Simulation summary

compound & symmetry & system & functional & conduction-band effective mass [m₀] \\
\hline
Mg2Zn3O5 & R3m & at 4.5 GPa & PBEsol & 0.23 \\
Hf$_{2}$ZrS$_{6}$ & P$\bar{3}$m1, No. 164 & - & r²SCAN & 0.67 \\